Calculated properties

Compound & Case & Method & Shortest bond from the adsorbed As to the surface's Ga [Å] & Shortest bond from the adsorbed As to the surface's P [Å] \\
\hline
GaP(001)-(2×2):H & reaction As2(g) → As2* (adsorption of a growth species), one H on each dimer, 1.18 nm² cell & r²SCAN+rVV10 & 2.72 & 2.34 \\